First-principles data

Within HISS, the (001) surface of ZrNiGe (Pnma) (10.9 Å film) is found to have a calculated electronic band gap of 0.00 eV.

The (010) facet of francium rubidium bromide (Fr4RbBr5) (Immm) (14.5-Å-thick slab) was studied in DFT-HSE06, where its calculated electronic band gap equals 4.95 eV.

The (11-20) surface of CsHgBiF6 (P312) (6.2 Å film) was studied in DFT-HSE06, where its calculated electronic band gap equals 5.61 eV.

Within DFT-HSE06, hafnium cobalt tin antimonide (Hf8Co4SnSb3) (Cm) is found to have a calculated electronic band gap of 0.00 eV.

NpAl4 intermetallic (Imma) was studied in DFT-r2SCAN (remark: not the ground state), where its calculated electronic band gap equals 0.00 eV.

Within DFT-r2SCAN, the (110) facet of Sc2Au3Ag intermetallic (P4mm) (9.9-Å-thick slab) is found to have a calculated electronic band gap of 0.00 eV.

The (11-20) surface of PtPd5 (P-6m2) (4.1 Å film) was studied in DFT-HSE06, where its calculated electronic band gap equals 0.00 eV.

The (010) surface of Bi3AsTe3 (P21/m) (10.8 Å film) was studied in BLYP, where its calculated electronic band gap equals 0.00 eV.

ordered Cs0.5K0.5PtO2(010) (Amm2) (10.2-Å-thick slab) was studied in DFT-HSE06, where its calculated electronic band gap equals 0.00 eV.

Within DFT-HSE06, Rh3In2S2 (R-3m) is found to have a calculated electronic band gap of 0.00 eV.

Within DFT-HSE06, the (010) facet of cesium palladium telluride (Cs2PdTe2) (Immm) (8.2-Å-thick slab) is found to have a calculated electronic band gap of 1.70 eV.

Within HSE06+D3(BJ), Sb2OSTe (C2/m) is found to have a calculated electronic band gap of 0.87 eV.

Mg4Te3S (Cm) was studied in evGW@r2SCAN, where its calculated electronic band gap equals 3.60 eV.

The (110) facet of RuPt5 intermetallic (P4/mmm) (7.7-Å-thick slab) was studied in DFT-PBEsol, where its calculated electronic band gap equals 0.00 eV.

Within DFT-HSE06, a (10-10)-oriented film of hafnium rhodium arsenide (HfRhAs) (film thickness ~11 Å, plane indexed on the ordered lattice, Zr replacing the outermost Hf atoms) is found to have a calculated electronic band gap of 0.00 eV.

Within DFT-HSE06, Pd2ZnIn2 (P4/mbm) is found to have a calculated electronic band gap of 0.00 eV.

Within rev-vdW-DF2, the (110) surface of SrScCuSeTe2 (Cmcm) (4.0 Å film) is found to have a calculated electronic band gap of 0.68 eV.

Zn3SeTe2(10-10) (P6_3mc) (10.9-Å-thick slab) was studied in DFT (LDA), where its calculated electronic band gap equals 1.39 eV.

Within DFT-HSE06, KAuI4 (P21/c) is found to have a calculated electronic band gap of 1.10 eV.

Within HISS, ZrAu2Al2 intermetallic (P4/nmm) is found to have a calculated electronic band gap of 0.00 eV.

Within DFT-PBEsol, yttrium tantalum germanide (YTa2Ge2) (I4/mmm) (remark: doubtful: it relaxed to a cell whose proportions differ from the given one's by over 8%) is found to have a calculated electronic band gap of 0.00 eV.

Within HSE12, the (100) facet of strontium lanthanum nickel oxide (SrLaNiO4) (I4mm) (9.5-Å-thick slab) is found to have a calculated electronic band gap of 0.00 eV.

Within HISS, gold bismuth antimonide (AuBi2Sb) (R-3m) is found to have a calculated electronic band gap of 0.00 eV.

CuPS(010) (Pnma) (8.8-Å-thick slab) was studied in r2SCAN+rVV10, where its calculated electronic band gap equals 0.00 eV.